DFT results

PtAuPb2 intermetallic in #164 by LDA => density of states within about 0.2 eV of the Fermi energy 0.431 states/eV per atom, Fermi velocity averaged over the Fermi surface 8.772 10⁵ m/s, arithmetic mean of the Voigt and Reuss shear moduli 24.09 GPa, Young's modulus (Voigt–Reuss–Hill average) 66.73 GPa, elastic stiffness coefficient c11 112.3 GPa, elastic stiffness coefficient c12 82.34 GPa
In3N2Sb in #157 by PET-OMAD-S (machine-learned potential) => average volume per atom 20.6 Å³/atom
wolframite-type GaTaO4 in #13, (010) biaxial strain, ε = +1% by r²SCAN (remark: doubtful) => hole eff. mass (directional harmonic avg.) 2.359 m_0
Ag2Sb2MnS6 in #12 by r²SCAN => magnetic moment 0.41 μB per atom
CuInSn6 in R-3 by r²SCAN (remark: doubtful: it relaxed to a cell whose proportions differ from the given one's by over 8%) => average volume per atom 26.2 Å³/atom
barium indium telluride (Ba2InTe4) in #11 by optPBE-vdW (remark: doubtful: it includes the strain energy of another functional's geometry) => enthalpy of formation -1.17 eV atom⁻¹
N2Te3O2 in C2/c by r2SCAN+D3(BJ) => average volume per atom 17.5 Å³/atom
RuCo2NiRh2Al6 in #25 by r2SCAN+rVV10 => average volume per atom 12.3 Å³/atom